First-principles data

Q: What does r2SCAN+rVV10 give for a film of Ti<sub>3</sub>O(0001) on potassium sulfide (111)?
A: The shortest distance across is 2.47 Å and the interface dipole is 3.73 eV.